When the transition state of the gas-phase protolysis Ti(OH)Cl3 + H2O → Ti(OH)2Cl2 + HCl (singlet path) is calculated with ωB97X-D3(BJ), the r(Ti–Cl) for the bond being broken is 2.76 Å, the Ti–Cl Mayer BO (bond being broken) is 0.43, the r(H–O) for the bond being broken is 1.28 Å, the H–O Mayer BO (bond being broken) is 0.32, the length of the forming Ti–O bond is 1.91 Å and the BO_Mayer(Ti–O) of the forming bond is 0.74.

We ran ωB97X-D3(BJ) on the reactant complex of the gas-phase ligand exchange Ti(CH3)2CpCl + Al(CH3)3 → Ti(CH3)3Cp + Al(CH3)2Cl (singlet state) and found that its length of the Ti–Cl bond that is cleaved in the reaction is 2.29 Å, its Mayer bond order of the Ti–Cl bond broken in the reaction is 0.83, its length of the Al–C bond that is cleaved in the reaction is 1.98 Å, its Mayer bond order of the Al–C bond broken in the reaction is 1.01, its titanium–carbon distance for the bond that the reaction forms is 3.97 Å and its Mayer bond order (MBO) of the Ti–C bond created during the reaction is 0.03.

We ran ωB97X-D3(BJ) on the vapor-phase ligand metathesis of TiHCl3 with AlH3 giving TiH2Cl2 and AlH2Cl and found that its d(Ti-Cl) for the reacting bond of reactant 1 is 2.16 Å, its Mayer's bond order for the reacting titanium-chlorine bond in the first-listed reactant is 1.17, its net charge on the Ti atom in reactant 1 by Hirshfeld partitioning is 0.44 e, its internuclear distance of the reacting Al–H bond in the second reactant is 1.59 Å, its Mayer bond order of the reacting Al-H bond in the second reactant is 0.95 and its Hirshfeld charge on Al in the second reactant is 0.49 e.